Calculated properties

According to one-shot HSE06 on r2SCAN+rVV10 orbitals and geometries, a substrate-free ZrO2 film with a thickness of 2 cation layers, cut parallel to the (111) plane of the polar Pca21 crystal (polar axis ∥ c, double-sided H2O adsorption at 4 per 46 Å² per face) (remark: not checked against measurements; some molecules are loosely bound and turn easily; sensitive to the arrangement of H; the k-mesh can miss a band edge) has an EA (bulk band edge, positive polar face) of 0.93 eV and an electron affinity E_vac − EC (bulk EC, surface with negative bound polarization charge) of 1.23 eV.

At the HSE06 on r2SCAN+rVV10 geometries level, a substrate-free HfO2 film with a thickness of 6 cation layers, cut parallel to the (010) plane of the polar Pca21 crystal (polar axis ∥ c, double-sided H2O adsorption at 1 per 26 Å² per face) (remark: not checked against measurements; sensitive to the arrangement of H; the k-mesh can miss a band edge) shows a depth of the bulk conduction band minimum below the mean vacuum level of the two faces of 1.58 eV.

At the r2SCAN+rVV10 level, a free-standing (100) film of 6 cation layers cut from polar orthorhombic (Pca21) Hf0.5Zr0.5O2 (polar axis c, Hf and Zr in alternate planes, with 2 × (O added as a peroxide) on each face per 26 Å² cell) (remark: not checked against measurements; the k-mesh can miss a band edge) shows an EA (bulk band edge, positive polar face) of 4.49 eV and an electron affinity E_vac − EC (bulk EC, surface with negative bound polarization charge) of 4.63 eV.